Simulation summary

Crystal & Symmetry & Case & Method & Remark & Result \\
\hline
YAG (Y$_3$Al$_5$O$_{12}$) & Ia$\bar{3}$d & $\mathrm{Sr_{Y}}$ & DD-RSH-CAM & a charge may not be stable; this method missed its lab check on levels & E$_{ZPL}$ (electron capture, initial charge 0) 5.96 eV; lattice reorganization energy λ (e⁻ capture, initial q = 0) 1.45 eV; mean phonon energy ħω for electron capture at q = 0 68 meV; lower limit of the Huang-Rhys parameter for electron capture at q = 0 21.4; configuration-coordinate crossing-point barrier for electron capture by the 0 charge state 3.48 eV; luminescence peak if a centre of charge 0 captures an electron radiatively 4.50 eV \\
Al$_8$SbAs$_7$ & F$\bar{4}$3m & $\mathrm{Mo_{i}}$, an ordered alloy & HSE06 hybrid DFT & a lower state may be missing; this method missed its lab check on levels & 0–0 transition energy for hole capture starting from charge state 0 0.93 eV; relaxation energy for hole capture in charge state 0 0.20 eV; avg. phonon energy (h⁺ capture at q = 0) 34 meV; lower-bound Huang-Rhys factor for capture of a hole by the defect with charge 0 5.9; classical barrier for nonradiative hole capture in charge state 0 0.67 eV; emission maximum assuming radiative hole capture by a center of charge 0 0.73 eV \\
HfZrO$_4$ & P2$_1$ & $\mathrm{Co_{i}}$, an ordered alloy & r2SCAN with HSE06 band edges & a lower state may be missing & E$_{ZPL}$ (electron capture, initial charge +2) 3.06 eV; lattice reorganization energy λ (e⁻ capture, initial q = +2) 1.16 eV; mean phonon energy ħω for electron capture at q = +2 69 meV; lower limit of the Huang-Rhys parameter for electron capture at q = +2 16.7; configuration-coordinate crossing-point barrier for electron capture by the +2 charge state 0.78 eV; PL band width W(300 K) for electron capture by the +2 state 0.71 eV \\
polar orthorhombic ZrO$_2$ & - & $\mathrm{Fe_{i}}$ & DD-RSH-CAM & a lower state may be missing; this method missed its lab check on levels & 0–0 transition energy for hole capture starting from charge state +2 3.26 eV; relaxation energy for hole capture in charge state +2 1.37 eV; avg. phonon energy (h⁺ capture at q = +2) 65 meV; classical barrier for nonradiative hole capture in charge state +2 0.65 eV; emission maximum assuming radiative hole capture by a center of charge +2 1.89 eV; free-to-bound emission linewidth at 300 K (hole capture in charge state +2) 0.76 eV \\
ferroelectric LiNbO3 & R3c & Ag on Li's site & HSE06 hybrid DFT & a less sure level; a charge may not be stable & E$_{ZPL}$ (electron capture, initial charge +1) 3.37 eV; lattice reorganization energy λ (e⁻ capture, initial q = +1) 1.39 eV; mean phonon energy ħω for electron capture at q = +1 59 meV; lower limit of the Huang-Rhys parameter for electron capture at q = +1 23.4; configuration-coordinate crossing-point barrier for electron capture by the +1 charge state 0.70 eV; luminescence peak if a centre of charge +1 captures an electron radiatively 1.98 eV \\
Ge$_4$Se$_3$S & P$\bar{1}$ & $\mathrm{Sc_{Ge}}$, an ordered alloy, on the 2i site with 1 S + 2 Se neighbours at a mean 2.53 Å & HSE06 hybrid DFT & this method missed its lab check on levels & 0–0 transition energy for hole capture starting from charge state 0 1.24 eV; relaxation energy for hole capture in charge state 0 0.16 eV; avg. phonon energy (h⁺ capture at q = 0) 28 meV; lower-bound Huang-Rhys factor for capture of a hole by the defect with charge 0 5.8; classical barrier for nonradiative hole capture in charge state 0 1.79 eV; emission maximum assuming radiative hole capture by a center of charge 0 1.08 eV \\
wurtzite BeO & P63mc & Na on Be's site & DD-RSH-CAM & a lower state may be missing; this method missed its lab check on levels & E$_{ZPL}$ (electron capture, initial charge 0) 9.06 eV; lattice reorganization energy λ (e⁻ capture, initial q = 0) 1.63 eV; mean phonon energy ħω for electron capture at q = 0 106 meV; lower limit of the Huang-Rhys parameter for electron capture at q = 0 15.3; configuration-coordinate crossing-point barrier for electron capture by the 0 charge state 8.45 eV; luminescence peak if a centre of charge 0 captures an electron radiatively 7.43 eV \\
MgZnO2 & Pmc21 & Fe on Mg's site, an ordered alloy & HSE06 hybrid DFT & this method missed its lab check on levels & 0–0 transition energy for hole capture starting from charge state 0 3.03 eV; relaxation energy for hole capture in charge state 0 1.07 eV; avg. phonon energy (h⁺ capture at q = 0) 68 meV; lower-bound Huang-Rhys factor for capture of a hole by the defect with charge 0 15.7; classical barrier for nonradiative hole capture in charge state 0 0.91 eV; emission maximum assuming radiative hole capture by a center of charge 0 1.97 eV \\
InAl$_3$P$_4$ & P$\bar{4}$3m & $\mathrm{Ni_{i}}$, an ordered alloy & DD-RSH-CAM & a lower state may be missing; this method missed its lab check on levels & E$_{ZPL}$ (electron capture, initial charge +2) 1.71 eV; lattice reorganization energy λ (e⁻ capture, initial q = +2) 0.17 eV; mean phonon energy ħω for electron capture at q = +2 38 meV; lower limit of the Huang-Rhys parameter for electron capture at q = +2 4.5; configuration-coordinate crossing-point barrier for electron capture by the +2 charge state 3.47 eV; luminescence peak if a centre of charge +2 captures an electron radiatively 1.54 eV \\
GaAl3P4 & P-43m & Sr on Al's site, an ordered alloy & DD-RSH-CAM & this method missed its lab check on levels & E$_{ZPL}$ (electron capture, initial charge 0) 1.66 eV; lattice reorganization energy λ (e⁻ capture, initial q = 0) 0.24 eV; mean phonon energy ħω for electron capture at q = 0 33 meV; configuration-coordinate crossing-point barrier for electron capture by the 0 charge state 2.07 eV; luminescence peak if a centre of charge 0 captures an electron radiatively 1.42 eV; PL band width W(300 K) for electron capture by the 0 state 0.28 eV \\
zinc-blende InP & F$\bar{4}$3m & $\mathrm{Cu_{In}}$ & HSE06 hybrid DFT & this method missed its lab check on levels & E$_{ZPL}$ (electron capture, initial charge -1) 0.74 eV; lattice reorganization energy λ (e⁻ capture, initial q = -1) 0.14 eV; mean phonon energy ħω for electron capture at q = -1 25 meV; lower limit of the Huang-Rhys parameter for electron capture at q = -1 5.8; configuration-coordinate crossing-point barrier for electron capture by the -1 charge state 0.61 eV; luminescence peak if a centre of charge -1 captures an electron radiatively 0.60 eV \\
zinc-blende CdTe & F$\bar{4}$3m & $\mathrm{Pd_{Cd}}$ & DD-RSH-CAM & - & E$_{ZPL}$ (electron capture, initial charge 0) 1.12 eV; lattice reorganization energy λ (e⁻ capture, initial q = 0) 0.22 eV; mean phonon energy ħω for electron capture at q = 0 14 meV; lower limit of the Huang-Rhys parameter for electron capture at q = 0 15.3; configuration-coordinate crossing-point barrier for electron capture by the 0 charge state 0.93 eV; luminescence peak if a centre of charge 0 captures an electron radiatively 0.90 eV \\
zinc-blende ZnS & F$\bar{4}$3m & $\mathrm{Pb_{Zn}}$ & HSE06 hybrid DFT & - & E$_{ZPL}$ (electron capture, initial charge +1) 2.18 eV; lattice reorganization energy λ (e⁻ capture, initial q = +1) 0.46 eV; mean phonon energy ħω for electron capture at q = +1 37 meV; lower limit of the Huang-Rhys parameter for electron capture at q = +1 12.4; configuration-coordinate crossing-point barrier for electron capture by the +1 charge state 1.58 eV; luminescence peak if a centre of charge +1 captures an electron radiatively 1.71 eV \\
rhombohedral BaTiO3 & R3m & interstitial Co & r2SCAN with HSE06 band edges & a lower state may be missing & E$_{ZPL}$ (electron capture, initial charge +3) 2.08 eV; lattice reorganization energy λ (e⁻ capture, initial q = +3) 0.71 eV; mean phonon energy ħω for electron capture at q = +3 67 meV; lower limit of the Huang-Rhys parameter for electron capture at q = +3 10.6; configuration-coordinate crossing-point barrier for electron capture by the +3 charge state 0.66 eV; PL band width W(300 K) for electron capture by the +3 state 0.55 eV \\
ferroelectric LiTaO$_3$ & R3c & $\mathrm{Au_{i}}$ & r2SCAN with HSE06 band edges & a lower state may be missing; a charge may not be stable; the guest may have taken a host atom's site & E$_{ZPL}$ (electron capture, initial charge +2) 3.23 eV; lattice reorganization energy λ (e⁻ capture, initial q = +2) 1.01 eV; mean phonon energy ħω for electron capture at q = +2 59 meV; configuration-coordinate crossing-point barrier for electron capture by the +2 charge state 1.23 eV; PL band width W(300 K) for electron capture by the +2 state 0.64 eV \\
tetragonal PbTiO$_3$ & - & vanadium atom occupying a Ti lattice site & DD-RSH-CAM & this method missed its lab check on levels & 0–0 transition energy for hole capture starting from charge state -1 2.16 eV; relaxation energy for hole capture in charge state -1 1.42 eV; avg. phonon energy (h⁺ capture at q = -1) 76 meV; lower-bound Huang-Rhys factor for capture of a hole by the defect with charge -1 18.5; classical barrier for nonradiative hole capture in charge state -1 0.10 eV \\
MgZn7Se8 & F-43m & interstitial N, an ordered alloy & r2SCAN with HSE06 band edges & a lower state may be missing & 0–0 transition energy for hole capture starting from charge state -1 1.70 eV; relaxation energy for hole capture in charge state -1 0.79 eV; avg. phonon energy (h⁺ capture at q = -1) 26 meV; classical barrier for nonradiative hole capture in charge state -1 0.26 eV; free-to-bound emission linewidth at 300 K (hole capture in charge state -1) 0.50 eV \\
cubic Sc$_2$O$_3$ & - & $\mathrm{Pt_{Sc}}$, on the 24d site with 6 O neighbours at a mean 2.12 Å & HSE06 hybrid DFT & a charge may not be stable & 0–0 transition energy for hole capture starting from charge state -1 2.86 eV; relaxation energy for hole capture in charge state -1 1.16 eV; avg. phonon energy (h⁺ capture at q = -1) 49 meV; lower-bound Huang-Rhys factor for capture of a hole by the defect with charge -1 23.8; classical barrier for nonradiative hole capture in charge state -1 0.63 eV; emission maximum assuming radiative hole capture by a center of charge -1 1.71 eV \\